Simulation summary

## RuCo$_2$PdSi$_8$ (R3m)
DFT (PBE) results
formation energy: -0.35 eV per atom

## GaAl3N4 (P3m1)
PET-MAD-S 1.6+D3(BJ) (machine-learned potential) results
formation energy: -1.45 eV per atom

## FePdAgIn (F$\bar{4}$3m)
MACE-MPA-0 (machine-learned potential) results
formation energy: 0.03 eV per atom

## SnGeSi$_2$O$_8$ (Imm2)
DFT (PBE) results
formation energy: -1.90 eV per atom

## Fe3SSe2 (P63/mmc)
DFT (PBEsol) results
remark: doubtful: it includes the strain energy of another functional's geometry
formation energy: -0.11 eV per atom

## Ag$_2$SiO$_3$ (Cmcm)
r²SCAN+rVV10 results
remark: doubtful: it relaxed to a cell whose proportions differ from the given one's by over 8%
formation energy: -1.56 eV per atom

## ZnAl$_2$Se$_4$ (Ama2)
PET-OMAD-S (machine-learned potential) results
formation energy: -0.78 eV per atom

## ZnAlC (F-43m)
r²SCAN+SOC results
formation energy: 0.81 eV per atom